α-alumina in R-3c, rhombohedral, pair made of the oxygen vacancy and yttrium on the aluminum site, charge -1, spin 1/2, about C1 symmetry, nucleus: Al with 5 O at 1.87 to 2.05 Å, 3.03 Å from the atom with the most spin by PBEsol on HSE06 geometries (remark: the isotropic part lacks core polarization) => isotropic component of the aluminum-27 hyperfine interaction -57.0 MHz, ²⁷Al anisotropic hyperfine constant b (A∥ = a + 2b) -1.91 MHz
wurtzite aluminum nitride, pair made of a nitrogen interstitial and silicon on the aluminum site, charge -1, spin 1/2, about C1 symmetry, nucleus: Al with 5 N at 1.92 to 2.08 Å, 2.94 Å from the atom with the most spin by PBEsol on HSE06 geometries (remark: this charge is never the stable one; the isotropic part lacks core polarization) => isotropic component of the aluminum-27 hyperfine interaction 33.9 MHz, ²⁷Al anisotropic hyperfine constant b (A∥ = a + 2b) 1.26 MHz